Computed values

compound; system; method; remark; result
SiH3SiH2 adsorbed on Si-terminated C54-TiSi2(111) precovered with 3.9 (Cp) per nm²; surface cell area 1.82 nm²; rev-vdW-DF2; "the surface itself rearranges; the layer has a lower arrangement that the search missed"; "d_min(Si_ads-Si_surf) 2.35 Å; closest Si(ads)–Ti(surf) contact 2.95 Å; closest H(ads)–Ti(surf) contact 1.98 Å; longest silicon-hydrogen bond length in the adsorbate 1.56 Å; intra-adsorbate Si–Si bond length 2.38 Å"
SiH3* on Si-terminated Mo3Si(110) precovered with 17.7 Si*/nm²; surface cell area 1.35 nm²; rev-vdW-DF2; the search may have missed a lower arrangement of the layer; "d_min(Si_ads-Si_surf) 2.36 Å; longest silicon-hydrogen bond length in the adsorbate 1.50 Å"
SiH3SiH2* on Si-terminated NiSi2(111) precovered with 15.6 Si*/nm²; surface cell area 1.15 nm²; rev-vdW-DF2; "the surface itself rearranges; the layer rearranges into a lower form than its reference"; "d_min(Si_ads-Si_surf) 2.35 Å; longest silicon-hydrogen bond length in the adsorbate 1.50 Å; intra-adsorbate Si–Si bond length 2.35 Å"
SiHI2 adsorbed on Si-terminated tetragonal MoSi2(112) precovered with 1.8 C6H6 per nm²; 1.65 nm² cell; rev-vdW-DF2; -; "d_min(Si_ads-Si_surf) 2.38 Å; I-Si bond length of the adsorbed species 2.51 Å; Si-H bond length of the adsorbed species 1.50 Å"